Compound  Symmetry  Case  Functional  Calculated band gap [eV]
ZnScAsO  R-3m  same cell size and shape as YZnAsO  HSE  0.85